formula, symmetry, theory, result
Sm2MnIr2, "C2/m, monoclinic", DFT-HSE06, net magnetic moment 2.17 μB/atom
CoCuAs, P4/nmm, DFT-HSE06, density of states within about 0.2 eV of the Fermi level 0.228 states/eV per atom; spin polarisation near the Fermi level 19.12 %; largest spin moment on one atom 1.798 μB